DFT results

Formula & Space group & System & Functional & Remark & Highest optical phonon frequency at Γ [1/cm] \\
\hline
TiIn & P4/mmm & lattice fixed to that of MnIn & HSE & without LO-TO splitting & 211 \\
Sc$_{6}$InN$_{7}$ & I4/mmm & - & r²SCAN & without LO-TO splitting & 662 \\